Calculated properties

compound & space group & case & method & remark & result \\
\hline
NbAs & I4₁md, No. 109 & free-standing (001) nanofilm (thickness 1.77 nm), 12 atomic layers, unlike faces with the top one Nb-terminated, with 8.3 O atoms/nm² adsorbed in an ordered layer on the top face, 300 K, current along the more conductive in-plane <100> axis & PBEsol + non-self-consistent spin-orbit coupling on rescaled r²SCAN geometries & not checked against measurements & ballistic conductance per unit width at E − EF = -0.2 eV 7.35 G₀/nm; ballistic conductance per unit width at E − EF = -0.1 eV 6.81 G₀/nm; ballistic conductance per unit width at E − EF = +0.1 eV 5.16 G₀/nm; ballistic conductance per unit width at E − EF = +0.2 eV 5.54 G₀/nm \\
W & Im-3m, No. 229 & free-standing (110) nanofilm (thickness 1.12 nm), 5 atomic layers, 300 K, current along [1-1-1] & r²SCAN & not checked against measurements & ballistic Landauer conductance per width 16.4 G₀/nm; G_ballistic/A 1.13 ×10¹⁵ S/m²; (G_bal/A)/(G_bal/A)_bulk 1.36; (σ/τ)/(σ/τ)_bulk at equal constant τ 1.04 \\
Cu & Fm-3m, No. 225 & free-standing (110) nanofilm (thickness 1.77 nm), 14 atomic layers, 300 K, current along [1-10] & r²SCAN & not checked against measurements & ballistic conductance per unit width at E − EF = -0.2 eV 27.6 G₀/nm; ballistic conductance per unit width at E − EF = -0.1 eV 27.3 G₀/nm; ballistic conductance per unit width at E − EF = +0.1 eV 27.4 G₀/nm; ballistic conductance per unit width at E − EF = +0.2 eV 27.5 G₀/nm \\
TaN & P-6m2 & free-standing 1.27 nm thick (10-10) film, 10 atomic layers, unlike faces with the top one Ta-terminated, 300 K, current along [1-210] & RPBE on rescaled r²SCAN geometries & not checked against measurements; a slightly lower magnetic state may exist & ballistic Landauer conductance per width 8.39 G₀/nm; G_ballistic/A 0.507 ×10¹⁵ S/m²; (G_bal/A)/(G_bal/A)_bulk 12.3; (σ/τ)/(σ/τ)_bulk at equal constant τ 11.8 \\
Ta & Im-3m, No. 229 & free-standing (100) nanofilm (thickness 2.98 nm), 18 atomic layers, 300 K, current along [001] & RPBE on rescaled r²SCAN geometries & not checked against measurements & ballistic Landauer conductance per width 51.5 G₀/nm; G_ballistic/A 1.33 ×10¹⁵ S/m²; (G_bal/A)/(G_bal/A)_bulk 0.762; (σ/τ)/(σ/τ)_bulk at equal constant τ 0.659 \\
IrSi & Pnma, No. 62 & free-standing (100) nanofilm (thickness 1.11 nm), 12 atomic layers, both faces Si-terminated and cut 1.00 Å above the next Ir layer, 300 K, current along [001] & PBEsol + non-self-consistent spin-orbit coupling on rescaled r²SCAN geometries & not checked against measurements & ballistic conductance per unit width at E − EF = -0.2 eV 6.19 G₀/nm; ballistic conductance per unit width at E − EF = -0.1 eV 7.02 G₀/nm; ballistic conductance per unit width at E − EF = +0.1 eV 7.91 G₀/nm; ballistic conductance per unit width at E − EF = +0.2 eV 7.52 G₀/nm \\
NiSi₂ & Fm-3m, No. 225 & free-standing (111) nanofilm (thickness 0.62 nm), 6 atomic layers, both faces Si-terminated and cut 0.78 Å above the next Ni layer, with 8 N atoms/nm² adsorbed in an ordered layer on the top face, 300 K, current along [10-1] & RPBE on rescaled r²SCAN geometries & not checked against measurements & ballistic conductance per unit width at E − EF = -0.2 eV 4.05 G₀/nm; ballistic conductance per unit width at E − EF = -0.1 eV 3.76 G₀/nm; ballistic conductance per unit width at E − EF = +0.1 eV 3.24 G₀/nm; ballistic conductance per unit width at E − EF = +0.2 eV 3.06 G₀/nm \\
Al & Fm-3m & free-standing 1.83 nm thick (110) film, 13 atomic layers, 300 K, current along [001] & PBEsol on rescaled r²SCAN geometries & not checked against measurements & ballistic Landauer conductance per width 30.3 G₀/nm; G_ballistic/A 1.27 ×10¹⁵ S/m²; (G_bal/A)/(G_bal/A)_bulk 0.821; (σ/τ)/(σ/τ)_bulk at equal constant τ 0.750 \\
MoP & P-6m2 & free-standing 1.75 nm thick (0001) film, 11 atomic layers, both faces Mo-terminated, with 5.5 F atoms/nm² adsorbed in an ordered layer on the top face, 300 K, current along [11-20] & RPBE on rescaled r²SCAN geometries & not checked against measurements & ballistic conductance per unit width at E − EF = -0.2 eV 13.5 G₀/nm; ballistic conductance per unit width at E − EF = -0.1 eV 11.8 G₀/nm; ballistic conductance per unit width at E − EF = +0.1 eV 12.6 G₀/nm; ballistic conductance per unit width at E − EF = +0.2 eV 12.6 G₀/nm \\
TaP & I4₁md, No. 109 & free-standing (001) nanofilm (thickness 2.28 nm), 16 atomic layers, unlike faces with the top one Ta-terminated, 300 K, current along the more conductive in-plane <100> axis & PBEsol + non-self-consistent spin-orbit coupling on rescaled r²SCAN geometries & not checked against measurements; functionals differ widely on its moments & ballistic Landauer conductance per width 10.8 G₀/nm; G_ballistic/A 0.368 ×10¹⁵ S/m²; (G_bal/A)/(G_bal/A)_bulk 10.3; (σ/τ)/(σ/τ)_bulk at equal constant τ 8.84 \\
Ir & Fm-3m & free-standing 0.77 nm thick (100) film, 4 atomic layers, with 6.7 O atoms/nm² adsorbed in an ordered layer on the top face, 300 K, current along [011] & RPBE on rescaled r²SCAN geometries & not checked against measurements & ballistic conductance per unit width at E − EF = -0.2 eV 14.3 G₀/nm; ballistic conductance per unit width at E − EF = -0.1 eV 13.7 G₀/nm; ballistic conductance per unit width at E − EF = +0.1 eV 12.1 G₀/nm; ballistic conductance per unit width at E − EF = +0.2 eV 12.5 G₀/nm \\
AlRh & Pm-3m, No. 221 & free-standing (110) nanofilm (thickness 0.63 nm), 3 atomic layers, with 8 N atoms/nm² adsorbed in an ordered layer on the top face, 300 K, current along [001] & RPBE on rescaled r²SCAN geometries & not checked against measurements; functionals differ widely on its moments & ballistic Landauer conductance per width 6.82 G₀/nm; G_ballistic/A 0.825 ×10¹⁵ S/m²; (G_bal/A)/(G_bal/A)_bulk 1.72; (σ/τ)/(σ/τ)_bulk at equal constant τ 1.05; ballistic conductance ratio G/G_clean (same crystallographic direction) 1.04 \\
Ru & P6₃/mmc, No. 194 & free-standing (0001) nanofilm (thickness 0.64 nm), 3 atomic layers, with 7.9 H atoms/nm² adsorbed in an ordered layer on the top face, 300 K, current along [11-20] & PBEsol on rescaled r²SCAN geometries & not checked against measurements & ballistic Landauer conductance per width 11.8 G₀/nm; G_ballistic/A 1.43 ×10¹⁵ S/m²; (G_bal/A)/(G_bal/A)_bulk 0.975; (σ/τ)/(σ/τ)_bulk at equal constant τ 0.755; ballistic conductance ratio G/G_clean (same crystallographic direction) 0.865 \\
Rh & Fm-3m, No. 225 & free-standing (100) nanofilm (thickness 0.76 nm), 4 atomic layers, with 6.9 H atoms/nm² adsorbed in an ordered layer on the top face, 300 K, current along [001] & PBEsol on rescaled r²SCAN geometries & not checked against measurements; functionals differ widely on its moments & ballistic Landauer conductance per width 19.5 G₀/nm; G_ballistic/A 2.00 ×10¹⁵ S/m²; (G_bal/A)/(G_bal/A)_bulk 0.834; (σ/τ)/(σ/τ)_bulk at equal constant τ 0.484; ballistic conductance ratio G/G_clean (same crystallographic direction) 0.788 \\
AlPt & P2₁3, No. 198 & free-standing (100) nanofilm (thickness 2.93 nm), 24 atomic layers, both faces Al/Pt-terminated and cut 0.92 Å above the next Al/Pt layer, 300 K, current along the less conductive in-plane <100> axis & PBEsol + non-self-consistent spin-orbit coupling on rescaled r²SCAN geometries & not checked against measurements & ballistic conductance per unit width at E − EF = -0.2 eV 9.61 G₀/nm; ballistic conductance per unit width at E − EF = -0.1 eV 7.07 G₀/nm; ballistic conductance per unit width at E − EF = +0.1 eV 6.01 G₀/nm; ballistic conductance per unit width at E − EF = +0.2 eV 6.73 G₀/nm \\
Au & Fm-3m, No. 225 & free-standing (100) nanofilm (thickness 1.24 nm), 6 atomic layers, 300 K, current along [011] & RPBE on rescaled r²SCAN geometries & not checked against measurements & ballistic conductance per unit width at E − EF = -0.2 eV 13.1 G₀/nm; ballistic conductance per unit width at E − EF = -0.1 eV 13.2 G₀/nm; ballistic conductance per unit width at E − EF = +0.1 eV 13.5 G₀/nm; ballistic conductance per unit width at E − EF = +0.2 eV 13.7 G₀/nm \\
Mo₃Si & Pm-3n, No. 223 & free-standing (110) nanofilm (thickness 0.43 nm), 5 atomic layers, both faces Si-terminated, 300 K, current along [001] & r²SCAN & not checked against measurements & ballistic Landauer conductance per width 2.93 G₀/nm; G_ballistic/A 0.525 ×10¹⁵ S/m²; (G_bal/A)/(G_bal/A)_bulk 0.636; (σ/τ)/(σ/τ)_bulk at equal constant τ 0.563 \\
AlRu & Pm-3m, No. 221 & free-standing (110) nanofilm (thickness 1.9 nm), 9 atomic layers, with 7.9 N atoms/nm² adsorbed in an ordered layer on the top face, 300 K, current along [001] & RPBE on rescaled r²SCAN geometries & not checked against measurements & ballistic Landauer conductance per width 25.4 G₀/nm; G_ballistic/A 1.02 ×10¹⁵ S/m²; (G_bal/A)/(G_bal/A)_bulk 0.825; (σ/τ)/(σ/τ)_bulk at equal constant τ 0.550 \\
Mo₂N & I4₁/amd, No. 141 & free-standing (101) nanofilm (thickness 0.37 nm), 6 atomic layers, both faces Mo-terminated and cut 0.94 Å above the next Mo/N layer, 300 K, current along [1-1-1] & r²SCAN & not checked against measurements; magnetic here, unlike the bulk, perhaps spuriously & ballistic conductance per unit width at E − EF = -0.2 eV 4.54 G₀/nm; ballistic conductance per unit width at E − EF = -0.1 eV 4.47 G₀/nm; ballistic conductance per unit width at E − EF = +0.1 eV 3.52 G₀/nm; ballistic conductance per unit width at E − EF = +0.2 eV 2.95 G₀/nm \\
PtSi & Pnma, No. 62 & free-standing (001) nanofilm (thickness 0.6 nm), 8 atomic layers, both faces Si-terminated and cut 0.66 Å above the next Pt layer, 300 K, current along [010] & PBEsol + non-self-consistent spin-orbit coupling on rescaled r²SCAN geometries & not checked against measurements & ballistic Landauer conductance per width 6.91 G₀/nm; G_ballistic/A 0.904 ×10¹⁵ S/m²; (G_bal/A)/(G_bal/A)_bulk 2.22; (σ/τ)/(σ/τ)_bulk at equal constant τ 1.86 \\
ScAl₃ & Pm-3m, No. 221 & free-standing (111) nanofilm (thickness 1.89 nm), 8 atomic layers, with 3.5 O atoms/nm² adsorbed in an ordered layer on the top face, 300 K, current along [1-21] & r²SCAN & not checked against measurements & ballistic Landauer conductance per width 8.22 G₀/nm; G_ballistic/A 0.337 ×10¹⁵ S/m²; (G_bal/A)/(G_bal/A)_bulk 0.600; (σ/τ)/(σ/τ)_bulk at equal constant τ 0.327; ballistic conductance ratio G/G_clean (same crystallographic direction) 0.891 \\
CoSi₂ & Fm-3m, No. 225 & free-standing (111) nanofilm (thickness 0.61 nm), 6 atomic layers, both faces Si-terminated and cut 0.77 Å above the next Co layer, with 8.2 N atoms/nm² adsorbed in an ordered layer on the top face, 300 K, current along [10-1] & RPBE on rescaled r²SCAN geometries & not checked against measurements & ballistic Landauer conductance per width 5.04 G₀/nm; G_ballistic/A 0.628 ×10¹⁵ S/m²; (G_bal/A)/(G_bal/A)_bulk 0.802; (σ/τ)/(σ/τ)_bulk at equal constant τ 0.392; ballistic conductance ratio G/G_clean (same crystallographic direction) 0.609 \\
CoSi & P2₁3, No. 198 & free-standing (100) nanofilm (thickness 1.1 nm), 20 atomic layers, both faces Co/Si-terminated and cut 1.32 Å above the next Co/Si layer, 300 K, current along the less conductive in-plane <100> axis & PBEsol on rescaled r²SCAN geometries & not checked against measurements; functionals differ widely on its moments & ballistic Landauer conductance per width 3.71 G₀/nm; G_ballistic/A 0.262 ×10¹⁵ S/m²; (G_bal/A)/(G_bal/A)_bulk 3.47; (σ/τ)/(σ/τ)_bulk at equal constant τ 2.51; ratio of majority-spin to total ballistic conductance 48 % \\
AlNi & Pm-3m, No. 221 & free-standing (110) nanofilm (thickness 1.82 nm), 9 atomic layers, with 8.6 F atoms/nm² adsorbed in an ordered layer on the top face, 300 K, current along [1-10] & PBEsol on rescaled r²SCAN geometries & not checked against measurements & ballistic conductance per unit width at E − EF = -0.2 eV 20.6 G₀/nm; ballistic conductance per unit width at E − EF = -0.1 eV 19.9 G₀/nm; ballistic conductance per unit width at E − EF = +0.1 eV 19.1 G₀/nm; ballistic conductance per unit width at E − EF = +0.2 eV 18.6 G₀/nm \\
CuAl2 & I4/mcm & free-standing 3.96 nm thick (110) film, 37 atomic layers, both faces Al-terminated and cut 1.35 Å above the next Al layer, 300 K, current along [001] & RPBE on rescaled r²SCAN geometries & not checked against measurements & ballistic Landauer conductance per width 44.6 G₀/nm; G_ballistic/A 0.856 ×10¹⁵ S/m²; (G_bal/A)/(G_bal/A)_bulk 0.758; (σ/τ)/(σ/τ)_bulk at equal constant τ 0.634 \\
WSi₂ & I4/mmm, No. 139 & free-standing (101) nanofilm (thickness 2.97 nm), 30 atomic layers, both faces Si-terminated and cut 0.99 Å above the next W layer, 300 K, current along [010] & RPBE on rescaled r²SCAN geometries & not checked against measurements & ballistic Landauer conductance per width 10.5 G₀/nm; G_ballistic/A 0.270 ×10¹⁵ S/m²; (G_bal/A)/(G_bal/A)_bulk 2.06; (σ/τ)/(σ/τ)_bulk at equal constant τ 1.27 \\
Pt & Fm-3m, No. 225 & free-standing (110) nanofilm (thickness 0.69 nm), 5 atomic layers, 300 K, current along [1-10] & GGA-PBEsol & not checked against measurements & ballistic conductance per unit width at E − EF = -0.2 eV 15.2 G₀/nm; ballistic conductance per unit width at E − EF = -0.1 eV 16.3 G₀/nm; ballistic conductance per unit width at E − EF = +0.1 eV 16.8 G₀/nm; ballistic conductance per unit width at E − EF = +0.2 eV 15.9 G₀/nm \\
AlIr & Pm-3m, No. 221 & free-standing (111) nanofilm (thickness 0.78 nm), 9 atomic layers, both faces Al-terminated, 300 K, current along [10-1] & PBEsol on rescaled r²SCAN geometries & not checked against measurements & ballistic Landauer conductance per width 6.07 G₀/nm; G_ballistic/A 0.606 ×10¹⁵ S/m²; (G_bal/A)/(G_bal/A)_bulk 1.89; (σ/τ)/(σ/τ)_bulk at equal constant τ 1.59 \\
Mo & Im-3m & free-standing 3 nm thick (111) film, 33 atomic layers, 300 K, current along [10-1] & RPBE on rescaled r²SCAN geometries & not checked against measurements & ballistic Landauer conductance per width 19.3 G₀/nm; G_ballistic/A 0.494 ×10¹⁵ S/m²; (G_bal/A)/(G_bal/A)_bulk 0.423; (σ/τ)/(σ/τ)_bulk at equal constant τ 0.193 \\
TiSi₂ & Fddd, No. 70 & free-standing (010) nanofilm (thickness 0.62 nm), with a the shortest axis and c the longest, 9 atomic layers, both faces Si-terminated and cut 0.72 Å above the next Ti layer, 300 K, current along [10-1] & PBEsol on rescaled r²SCAN geometries & not checked against measurements & ballistic conductance per unit width at E − EF = -0.2 eV 2.98 G₀/nm; ballistic conductance per unit width at E − EF = -0.1 eV 3.37 G₀/nm; ballistic conductance per unit width at E − EF = +0.1 eV 4.03 G₀/nm; ballistic conductance per unit width at E − EF = +0.2 eV 3.85 G₀/nm \\
TaAs & I4₁md, No. 109 & free-standing (100) nanofilm (thickness 0.69 nm), 4 atomic layers, 300 K, current along [001] & PBEsol on rescaled r²SCAN geometries & not checked against measurements; very sensitive to the Fermi level & ballistic conductance per unit width at E − EF = -0.2 eV 2.09 G₀/nm; ballistic conductance per unit width at E − EF = -0.1 eV 1.52 G₀/nm; ballistic conductance per unit width at E − EF = +0.1 eV 1.95 G₀/nm; ballistic conductance per unit width at E − EF = +0.2 eV 2.99 G₀/nm \\
ZrN & Fm-3m, No. 225 & free-standing (100) nanofilm (thickness 0.46 nm), 2 atomic layers, 300 K, current along [011] & PBEsol + non-self-consistent spin-orbit coupling on rescaled r²SCAN geometries & not checked against measurements & ballistic conductance per unit width at E − EF = -0.2 eV 6.80 G₀/nm; ballistic conductance per unit width at E − EF = -0.1 eV 7.42 G₀/nm; ballistic conductance per unit width at E − EF = +0.1 eV 8.22 G₀/nm; ballistic conductance per unit width at E − EF = +0.2 eV 8.37 G₀/nm \\